Calculated properties

Q: What does DFT (r2SCAN) give for Mo (001) (Pm3̄n, #223) (3.1-Å-thick slab)?
A: The mean nearest-neighbor separation is 2.372 Å, the z_max − z_min of the slab's atomic positions is 2.200 Å and the minimum interatomic distance is 2.201 Å.

Task: estimate the DFT (r2SCAN) result for the (001) face of calcium palladium phosphide CaPd₄P₂ (P4₂/mnm, #136) (3.7-Å-thick slab).
Answer: mean nearest-neighbor separation 2.388 Å, z_max − z_min of the slab's atomic positions 2.033 Å and minimum interatomic distance 2.288 Å

Task: estimate the r2SCAN+rVV10 result for a 2D sheet of MoS₃SeSn (C2/m, #12) (2 layers thick).
Answer: mean nearest-neighbor separation 2.471 Å, geometric thickness (center to center of the outermost atoms) 9.249 Å and average spacing between adjacent layers 5.958 Å

Task: estimate the DFT (r2SCAN) result for the (100) surface of La3Pd (Pnma) (7.2 Å film).
Answer: mean nearest-neighbor separation 2.900 Å, z_max − z_min of the slab's atomic positions 6.456 Å and minimum interatomic distance 2.782 Å

Task: estimate the DFT (r2SCAN) result for the (100) face of MoCo₂Ni intermetallic (I4̄m2, #119) (5.3-Å-thick slab).
Answer: mean nearest-neighbor separation 2.479 Å, z_max − z_min of the slab's atomic positions 3.658 Å and minimum interatomic distance 2.452 Å

Q: What does DFT-PBEsol give for the (001) face of Ti₆CoCu₅ intermetallic (C2/m, #12) (6.3-Å-thick slab)?
A: The mean nearest-neighbor separation is 2.507 Å, the z_max − z_min of the slab's atomic positions is 4.043 Å and the minimum interatomic distance is 2.467 Å.

Task: estimate the DFT-PBEsol result for a (11-20) film of Y3C (about 7 Å thick, with Lu for the outermost Y).
Answer: mean nearest-neighbor separation 2.517 Å, geometric thickness (center to center of the outermost atoms) 5.218 Å and distance from a substituted site to the nearest host atom in the film 2.224 Å

Q: What does DFT (r2SCAN) give for the (010) surface of Y2ScZr3N6 (C2/m) (9.8 Å film)?
A: The mean nearest-neighbor separation is 2.209 Å, the z_max − z_min of the slab's atomic positions is 8.492 Å and the minimum interatomic distance is 2.123 Å.

Task: estimate the r2SCAN+D3(BJ) result for a 2D sheet of platinum niobium selenide PtNb₂Se₆ (C2/m, #12) (thickness 1 layer).
Answer: mean nearest-neighbor separation 2.526 Å, geometric thickness (center to center of the outermost atoms) 3.900 Å, a 3.388 Å and b-axis length 18.88 Å

Task: estimate the DFT (r2SCAN) result for the (0001) face of Cu₃In₂ intermetallic (P3̄m1, #164) (10.8-Å-thick slab).
Answer: mean nearest-neighbor separation 2.573 Å, z_max − z_min of the slab's atomic positions 9.038 Å and minimum interatomic distance 2.542 Å

Q: What does DFT-PBEsol give for the (101) face of uranium copper arsenide U₂Cu₄As₅ (I4/mmm, #139) (3.9-Å-thick slab)?
A: The mean nearest-neighbor separation is 2.485 Å, the z_max − z_min of the slab's atomic positions is 3.509 Å and the minimum interatomic distance is 2.339 Å.

Q: What does DFT (r2SCAN) give for the (101̄0) face of RuIr intermetallic (P3̄m1, #164) (4.7-Å-thick slab)?
A: The mean nearest-neighbor separation is 2.606 Å, the z_max − z_min of the slab's atomic positions is 2.835 Å and the minimum interatomic distance is 2.586 Å.

Task: estimate the hybrid DFT (HSE06) result for Br₅Fr₂NbSe (100) (I4mm, #107) (7.6-Å-thick slab).
Answer: mean nearest-neighbor separation 2.796 Å, z_max − z_min of the slab's atomic positions 7.316 Å and minimum interatomic distance 2.301 Å

Task: estimate the DFT-PBEsol result for the (100) surface of USiSe (I4/mmm) (5.8 Å film).
Answer: mean nearest-neighbor separation 2.693 Å, z_max − z_min of the slab's atomic positions 4.061 Å and minimum interatomic distance 2.368 Å

Task: estimate the DFT (r2SCAN) result for the (101) surface of MoSi2-type Ti2Pd (I4/mmm) (5.9 Å film).
Answer: mean nearest-neighbor separation 2.678 Å, z_max − z_min of the slab's atomic positions 4.577 Å and minimum interatomic distance 2.677 Å

Task: estimate the DFT (r2SCAN) result for the (10-10) surface of La4AgZn2Al (R-3m) (4.6 Å film).
Answer: mean nearest-neighbor separation 3.017 Å, z_max − z_min of the slab's atomic positions 3.368 Å and minimum interatomic distance 2.801 Å

Task: estimate the hybrid DFT (HSE06) result for the (001) surface of CaTiF6 (Fm-3m) (8.2 Å film).
Answer: mean nearest-neighbor separation 1.898 Å, z_max − z_min of the slab's atomic positions 8.045 Å and minimum interatomic distance 1.756 Å

Task: estimate the DFT-PBEsol result for a (100) film of Ta2NbAl2 (about 14 Å thick (on the ordered crystal's own axes), with Ga for the outermost Al).
Answer: mean nearest-neighbor separation 2.590 Å, geometric thickness (center to center of the outermost atoms) 12.55 Å and distance from a substituted site to the nearest host atom in the film 2.514 Å

Q: What does DFT-PBEsol give for the (010) face of Co₃PdNi₆ intermetallic (P2₁/m, #11) (7.0-Å-thick slab)?
A: The mean nearest-neighbor separation is 2.376 Å, the z_max − z_min of the slab's atomic positions is 5.649 Å and the minimum interatomic distance is 2.351 Å.

Q: What does DFT (r2SCAN) give for the (110) face of LiNbFeSn intermetallic (F4̄3m, #216) (4.3-Å-thick slab)?
A: The mean nearest-neighbor separation is 2.705 Å, the z_max − z_min of the slab's atomic positions is 4.748 Å and the minimum interatomic distance is 2.558 Å.

Task: estimate the DFT (r2SCAN) result for the (101̄0) face of La₆GaSn₂ intermetallic (P6̄2m, #189) (7.1-Å-thick slab).
Answer: mean nearest-neighbor separation 3.139 Å, z_max − z_min of the slab's atomic positions 5.462 Å and minimum interatomic distance 3.020 Å

Q: What does DFT-PBEsol give for the (0001) face of Ru₃Co intermetallic (P6₃/mmc, #194) (8.3-Å-thick slab)?
A: The mean nearest-neighbor separation is 2.511 Å, the z_max − z_min of the slab's atomic positions is 6.162 Å and the minimum interatomic distance is 2.476 Å.

Q: What does hybrid DFT (HSE06) give for the (100) surface of LaZnPO (P4/nmm) (6.0 Å film)?
A: The mean nearest-neighbor separation is 2.322 Å, the z_max − z_min of the slab's atomic positions is 4.226 Å and the minimum interatomic distance is 2.250 Å.

Q: What does DFT-PBEsol give for a (100) surface slab of ZrAuCu intermetallic (about 8 Å thick, with silver in place of the outermost gold)?
A: The mean nearest-neighbor separation is 2.691 Å, the geometric thickness (center to center of the outermost atoms) is 6.938 Å and the distance from a substituted site to the nearest host atom in the film is 2.761 Å.